Ba2Ir3O12Sb in No. 5 | r²SCAN | electron band mass 1.50 m0